First-principles data

With r2SCAN+D3(BJ), we obtain for C18H8N4O2 (C2/m) (at p = 1 GPa) a maximum first-shell H–neighbour separation r_max of 1.084 Å and a volume strain εV of -5.097 %. Calculations on MoRu2 (C2/m) (+3% strain applied along the [100] axis) with r²SCAN yield an atomic volume of 14.4 A^3/atom. With GGA-PBEsol, we obtain for BaRu2Ge2 (Fddd) (at p = 1.5 GPa) a D(E) averaged from about 0.2 eV below to about 0.2 eV above EF of 0.286 states/eV per atom. Calculations on GdOH (R-3m) with r²SCAN yield a magnetization M of 2.33 Bohr magnetons per atom. Calculations on a free-standing 2D crystal of SnSeTe (biaxially strained in plane by +1%) with r2SCAN+rVV10 yield a valence band maximum below the vacuum level of 5.73 eV. Calculations on V2Pt3Zn (P4/mmm) (biaxially strained by -0.8% in the (110) plane) with PET-OMat-S (machine-learned potential) yield a strain-induced change in total energy of 1.614 meV atom⁻¹ and an average of the two in-plane principal stresses (tension taken as positive) of -2.292 GPa. Calculations on NaRuS2 (P-3m1) with PET-OMat-S (machine-learned potential) yield a Voigt–Reuss–Hill shear modulus of 18.56 GPa, a VRH Young's modulus of 50.64 GPa, an elastic stiffness constant C11 of 85.55 GPa, an elastic stiffness constant C12 of 60.96 GPa, an elastic stiffness constant C13 of 44.18 GPa and an elastic stiffness constant C33 of 89.04 GPa. With HSE, we obtain for NiRu (Pm-3m) (using the NiCu cell parameters) a D(E) averaged from about 0.2 eV below to about 0.2 eV above EF of 0.585 states/eV per atom and a largest local magnetic moment (spin contribution) of 0.000 Bohr magnetons.